Computed values

[rev-vdW-DF2//r²SCAN+rVV10] slab of Si(110) whose top-layer atoms are each capped with one H, etch step (*Si)(*SiH)2SiH + I(g) → (*Si)(*SiH)2Si• + HI(g) (I• taking H), in-plane cell area of 1.25 nm² (remark: not checked against measurements; without the halogen atom's spin-orbit coupling): ΔE_ads prior to reaction (< 0 when bound) = -0.61 eV, overall reaction energy (isolated reactants to isolated products) = 0.02 eV